{"formula": "As2Se3", "sg": "#12", "case": "Mg interstitial", "xc": "r²SCAN+rVV10 with HSE06 band edges", "remark": "a lower state may be missing; this method missed its lab check", "transition level above valence band (+2/0) [eV]": 1.03, "transition level below conduction band (+2/0) [eV]": 0.03}
{"formula": "freestanding 2H-phase WTe2 monolayer with two neighboring Te vacancies in the same Te plane", "xc": "dielectric-dependent range-separated hybrid r²SCAN", "remark": "such values missed their lab check", "transition level above valence band (-1/-2) [eV]": 1.57, "transition level below conduction band (-1/-2) [eV]": 0.33, "transition level relative to the vacuum level (-1/-2) [eV]": -3.63}
{"formula": "wurtzite AlN", "case": "B at the Al position complexed with Li at the Al position, most stable geometry for each charge state", "xc": "DD-r²SCAN", "remark": "not checked against measurements", "transition level above valence band (-1/-2) [eV]": 2.61, "pressure coefficient of the transition level's height above the valence band (-1/-2) [meV/GPa]": -1, "pressure coefficient of the transition level's depth below the conduction band (-1/-2) [meV/GPa]": 45}
{"formula": "α-quartz SiO2", "sg": "#154", "case": "Sn at the Si position complexed with a vacancy on the O sublattice, net magnetization 1 μB (q = -1), 0 μB (q = -2)", "xc": "HSE06 hybrid DFT", "remark": "the same atoms are lower as another defect", "transition level above valence band (-1/-2) [eV]": 7.09, "transition level below conduction band (-1/-2) [eV]": 0.74}
{"formula": "Se-for-Zr substitution in a freestanding 1T-phase ZrSe2 monolayer", "xc": "HSE06 hybrid DFT", "remark": "such values missed their lab check", "transition level above valence band (0/-2) [eV]": 1.29, "transition level below conduction band (0/-2) [eV]": -0.08, "transition level relative to the vacuum level (0/-2) [eV]": -4.89}
{"formula": "N on O's site in amorphous Ga2O3", "case": "at an O site originally bonded to Ga at 1.79 Å, Ga at 1.86 Å, Ga at 1.98 Å", "xc": "HSE06 hybrid DFT", "remark": "a learned potential made the glass; not checked against measurements, and a related check on crystals missed; one site in one model", "transition level above valence band (+1/-1) [eV]": 1.65}
{"formula": "alpha-Al2O3", "sg": "#167", "case": "Mg at the Al position, most stable geometry for each charge state", "xc": "HSEsol", "remark": "not checked against measurements", "transition level above valence band (0/-1) [eV]": 0.64, "pressure coefficient of the transition level's height above the valence band (0/-1) [meV/GPa]": -4, "pressure coefficient of the transition level's depth below the conduction band (0/-1) [meV/GPa]": 54, "lab value": "Al2O3 (sapphire, R-3c): defect level above the valence band 0.7 eV (single crystal, for Mg, 220 to 300 K, acceptor, thermal energy to free trapped hole, compensated crystals after UV excitation, thermal recombination kinetics)"}
{"formula": "zinc-blende Ge0.5Si0.5", "case": "Cr at the Ge position", "xc": "r²SCAN with HSE06 band edges", "remark": "less sure for a partly filled d or f shell; this method missed its lab check", "transition level above valence band (0/-1) [eV]": 0.77, "transition level below conduction band (0/-1) [eV]": 0.32}
{"formula": "monoclinic HfO2", "sg": "P21/c", "case": "Sn on Hf's site next to a vacancy of O, on the O site with 3 Hf neighbours at a mean 2.08 Å, net spin 1 μB at charge +1 and 0 μB at charge 0", "xc": "r2SCAN meta-GGA", "remark": "one charge is never the lowest (negative U); this method missed its lab check", "transition level above valence band (+1/0) [eV]": 2.00, "transition level below conduction band (+1/0) [eV]": 2.58}
{"formula": "bixbyite Y2O3", "case": "Ag at the Y position, site 8a, first coordination shell 6 × O, average site–O distance 2.28 Å", "xc": "HSE06 hybrid DFT", "remark": "less sure for a partly filled d or f shell; the host's gap may be too narrow", "transition level above valence band (-1/-2) [eV]": 2.38, "transition level below conduction band (-1/-2) [eV]": 3.27}
{"formula": "N replacing one Se atom in isolated 1L puckered SnSe", "xc": "rev-vdW-DF2", "remark": "a carrier spreads over the cell; one charge is never the lowest in HSE06 (negative U); such values missed their lab check", "transition level above valence band (+1/0) [eV]": -0.08, "transition level below conduction band (+1/0) [eV]": 1.10, "transition level relative to the vacuum level (+1/0) [eV]": -4.62, "transition level above valence band (0/-1) [eV]": 0.19, "transition level below conduction band (0/-1) [eV]": 0.82, "transition level relative to the vacuum level (0/-1) [eV]": -4.34}
{"formula": "Al7BN8", "sg": "#8", "case": "vanadium at the Al position, ordered alloy, Wyckoff position 4b, coordinated by 4 N at an average distance of 1.90 Å", "xc": "HSE06 hybrid DFT", "remark": "less sure for a partly filled d or f shell; the host's gap may be too narrow; this method missed its lab check", "transition level above valence band (+2/+1) [eV]": 1.91, "transition level below conduction band (+2/+1) [eV]": 3.14, "transition level above valence band (+1/0) [eV]": 2.26, "transition level below conduction band (+1/0) [eV]": 2.79, "transition level above valence band (0/-1) [eV]": 4.13, "transition level below conduction band (0/-1) [eV]": 0.92}
{"formula": "4H-SiC", "case": "O at the C position complexed with P at the Si position, most stable geometry for each charge state", "xc": "r2SCAN meta-GGA", "remark": "not checked against measurements", "transition level above valence band (+2/+1) [eV]": 0.59, "pressure coefficient of the transition level's height above the valence band (+2/+1) [meV/GPa]": 5, "pressure coefficient of the transition level's depth below the conduction band (+2/+1) [meV/GPa]": -3}
{"formula": "cubic SrTiO3", "sg": "#221", "case": "Si at the Sr position", "xc": "HSE06 hybrid DFT", "remark": "the perfect host is probably unstable at 0 K; the host's gap is unsure", "transition level above valence band (+2/0) [eV]": 3.25, "transition level below conduction band (+2/0) [eV]": 0.08}
{"formula": "tetragonal perovskite BaTiO3", "case": "La at the Ba position", "xc": "DD-RSH-CAM", "remark": "the perfect host is probably unstable at 0 K; less sure for a partly filled d or f shell; this method missed its lab check", "transition level above valence band (+1/0) [eV]": 3.66, "transition level below conduction band (+1/0) [eV]": 0.70}
{"formula": "Pd substitutional at the W site of freestanding single-layer 2H-WSe2", "xc": "r²SCAN+rVV10", "remark": "such values missed their lab check", "transition level above valence band (-1/-2) [eV]": 2.10, "transition level below conduction band (-1/-2) [eV]": -0.40, "transition level relative to the vacuum level (-1/-2) [eV]": -3.24}
{"formula": "monoclinic ZrO2", "sg": "P21/c", "case": "Rh on Zr's site, net spin 1 μB at charge -4 and 0 μB at charge -5, in a metastable form at charge -4", "xc": "r2SCAN meta-GGA", "remark": "one charge is never the lowest (negative U); it has rearranged away from the named sites; this method missed its lab check", "transition level above valence band (-4/-5) [eV]": 3.68, "transition level below conduction band (-4/-5) [eV]": 0.47}
{"formula": "2H-MoS2", "sg": "P63/mmc", "case": "interstitial Cu", "xc": "DD-RSH-CAM", "remark": "a lower state may be missing; less sure for a partly filled d or f shell; this method missed its lab check", "transition level above valence band (+1/0) [eV]": 1.22, "transition level below conduction band (+1/0) [eV]": 0.25}
{"formula": "B on S's site in free-standing monolayer 1T-HfS2", "xc": "r²SCAN+rVV10", "remark": "depends on the cell's size; one charge is never the lowest in HSE06 (negative U); such values missed their lab check", "transition level above valence band (0/-1) [eV]": 1.75, "transition level below conduction band (0/-1) [eV]": -0.12, "transition level relative to the vacuum level (0/-1) [eV]": -4.96}
{"formula": "zinc-blende ZnSe", "sg": "F-43m", "case": "Si on Zn's site", "xc": "r²SCAN with HSE06 band edges", "remark": "a charge may not be stable; the host's gap may be too narrow", "transition level above valence band (+2/+1) [eV]": 1.68, "transition level below conduction band (+2/+1) [eV]": 0.74, "transition level above valence band (+1/0) [eV]": 1.79, "transition level below conduction band (+1/0) [eV]": 0.63}
{"formula": "an extra Sb atom in hydrogenated amorphous silicon carbonitride (SiCN:H) with 39% H", "case": "mean over cells' lowest sites", "xc": "PBEsol on r²SCAN geometries", "remark": "not checked against measurements; the glass is a bond-switching model", "transition level above valence band (+1/0) [eV]": 1.01, "transition level above valence band (0/-1) [eV]": 1.85}
{"formula": "excess La atom dissolved in methylated organosilicate (SiCOH), one –CH3 per Si", "case": "averaged over the lowest-energy site in each cell", "xc": "HSE06 on r²SCAN geometries", "remark": "not checked against measurements; the glass is a bond-switching model", "transition level above valence band (+2/+1) [eV]": 2.14, "transition level above valence band (+1/0) [eV]": 5.26}
{"formula": "Si2ON2", "sg": "Cmc21", "case": "interstitial Zn", "xc": "r²SCAN with HSE06 band edges", "remark": "a lower state may be missing; an unsure finite-size correction; the host's gap may be too narrow", "transition level above valence band (+2/+1) [eV]": 2.98, "transition level below conduction band (+2/+1) [eV]": 3.63}
{"formula": "substitutional defect Cl_O in an unsupported SnO sheet one monolayer thick", "xc": "rev-vdW-DF2", "remark": "the same atoms are lower as another defect; an unsure charge correction; such values missed their lab check", "transition level above valence band (-1/-2) [eV]": 3.33, "transition level below conduction band (-1/-2) [eV]": -0.28, "transition level relative to the vacuum level (-1/-2) [eV]": -2.26}